[r2SCAN+rVV10] bare tungsten(110), reaction HfCp2Cl2 → HfC10H8Cl* + H* + H* + Cl* (in which further bonds part too; HfCp2Cl2 = dichlorobis(cyclopentadienyl)hafnium), 1.13 nm² cell (remark: this method missed its lab check on barriers; other bonds change too; the adsorbed molecule has a nearly broken bond; the saddle covers only part of the step; the saddle may be that of another motion): activation barrier (from the adsorbed state) = 0.01 eV
[r2SCAN+rVV10] Si(111) with every top Si atom bearing a single H, etch step (*Si)GeF3 + F(g) → *Si• + GeF4(g) (F• breaking the last Ge-Si back bond, from the Ge side), 1.15 nm² cell (remark: this method missed its lab check on barriers; a barrierless path may exist; a lower path may exist; its electronic state is in doubt; no saddle was found; semilocal DFT tends to lower or remove radicals' barriers): activation barrier (from the start of the path) = 0.45 eV, overall barrier (largest rise from any state to a later one, desorption included) = 0.45 eV
[optB88-vdW//r2SCAN+rVV10] pristine (100) surface of TiN, reaction RuCp2 → C10H9Ru* + H* (by C-H scission, with the H going to the surface's N; RuCp2 = bis(cyclopentadienyl)ruthenium) at a full inhibitor layer of butylphosphonic acid (bound by BuPO3H2 → PC4H10O3* + ½ H2; 5.6 per nm²), 1.78 nm² cell (remark: not checked against measurements; a surface atom is drawn up, over an unknown barrier; from a constrained structure, not a true saddle; its electronic state is in doubt): activation barrier (from the adsorbed state) = 14.73 eV
[r2SCAN+rVV10] OH-covered a-SiO2 with 4.1 OH nm⁻², reaction O-H* + Si(nPr)(OMe)3 → O-Si(OMe)3* + C3H8 (first ligand exchange), 1.45 nm² cell (remark: this method missed its lab check on barriers; one patch of a glass that a learned potential made): activation barrier (from the adsorbed state) = 2.11 eV, transition-state energy (relative to the separated reactants) = 0.70 eV, reverse barrier (from the adsorbed products) = 3.20 eV, overall barrier (largest rise from any state to a later one, desorption included) = 2.11 eV
[r2SCAN+rVV10] hexagonal-phase La2O3(0001) hydroxylated to 10.0 OH groups/nm², reaction O-H* + HfCl4 → O-HfCl3* + HCl, 1.20 nm² cell (remark: this method missed its lab check on barriers; a higher saddle may lie on the way; includes a rearrangement of the surface; other bonds change too; the saddle may be that of another motion; the slab has a lower form; the surface has many forms, and lower ones may exist): activation barrier (from the adsorbed state) = 1.45 eV
[rev-vdW-DF2//r2SCAN+rVV10] Ge(110) surface with its remaining dangling bonds terminated by H, reaction AsCl3(g) → AsCl2* + Cl* (dissociative adsorption) at two bonded surface atoms (bare Ge and bare Ge), 1.36 nm² cell (remark: r2SCAN+rVV10 missed its lab check on barriers): activation barrier (from the adsorbed state) = 0.05 eV, transition-state energy (relative to the separated reactants) = -0.43 eV, reverse barrier = 1.31 eV, overall barrier (largest rise from any state to a later one) = 0.05 eV
[optB88-vdW//r2SCAN+rVV10] β-Si3N4(0001) surface terminated with 6.0 OH nm⁻² and 6.0 NH nm⁻², reaction O-H* + RuCp2 → O-Ru(C5H5)* + CpH (RuCp2 = bis(cyclopentadienyl)ruthenium), 1.50 nm² cell (remark: r2SCAN+rVV10 missed its lab check on barriers; the slab has a lower form): activation barrier (from the adsorbed state) = 1.67 eV, transition-state energy (relative to the separated reactants) = 0.91 eV
[rev-vdW-DF2//r2SCAN+rVV10] amorphous HfO2 film surface with an areal OH density of 6.7/nm², reaction C2H5* → C2H4 + H* at a full inhibitor layer of iodoethane (bound by EtI → C2H5* + I*; 1.7 per nm²), 1.19 nm² cell (remark: r2SCAN+rVV10 missed its lab check on layers' densities and losses; one patch of a glass that a learned potential made): activation barrier = 1.92 eV, reaction energy (to the adsorbed products) = 1.02 eV, reaction energy (to the separated products) = 1.45 eV, desorption energy of the gaseous product = 0.44 eV
[optB88-vdW//r2SCAN+rVV10] bare Mo(110), reaction Ta(NMe2)5 → TaC8H23N4* + C2H6N* + H* (in which further bonds part too; Ta(NMe2)5 = pentakis(dimethylamido)tantalum), 1.12 nm² cell (remark: r2SCAN+rVV10 missed its lab check on barriers; a lower path may exist; other bonds change too; the adsorbed molecule has a nearly broken bond): activation barrier (from the adsorbed state) = 0.37 eV
[ωB97M-V//r2SCAN+rVV10] Si0.5Ge0.5(001) 2×1 surface with spectator H adatoms away from the reaction site, reaction Ge2H6(g) → GeH3* + GeH3* (dissociative adsorption) at the two atoms of one dimer (bare Si and bare Si), 2.46 nm² cell (remark: r2SCAN+rVV10 missed its lab check on barriers; a lower path may exist; one random arrangement of the alloy): activation barrier (from the adsorbed state) = 0.63 eV, transition-state energy (relative to the separated reactants) = 0.00 eV, reverse barrier = 2.77 eV, overall barrier (largest rise from any state to a later one) = 0.63 eV
[r2SCAN+rVV10] (3 NH2 + 1 NH3) per 4 top Al atoms on AlN(0001), reaction Ru(PhEt)(Et-chd) → Ru(PhEt)* + Et-chd (Ru(PhEt)(Et-chd) = (1-ethyl-1,4-cyclohexadiene)(ethylbenzene)ruthenium), 1.00 nm² cell (remark: this method missed its lab check on barriers; a lower path may exist; crowded by its periodic images; from a constrained structure, not a true saddle; the polar slab has an unscreened field): activation barrier (from the adsorbed state) = 2.09 eV
[RPBE//r2SCAN+rVV10] fluorinated α-Al2O3(0001), with 15.3 bridging F per nm², etch step *AlF3 + *O + HF(g) + H2O(g) → *AlF3-F + *O-H + H2O(g) (HF splitting its H-F bond over AlF3 and O, with H2O as the proton's relay), 1.37 nm² cell (remark: not checked against measurements; a lower path may exist; a surface atom is also pulled from its site): activation barrier (from the adsorbed state) = 3.52 eV, transition-state energy (relative to the separated reactants) = 3.31 eV, reverse barrier (from the adsorbed products) = 3.47 eV